{"compound": "ScBr2I", "space_group": "C2/m, #12", "method": "PET-OMat-S+D3(BJ) (machine-learned potential)", "incompressibility [GPa]": 16}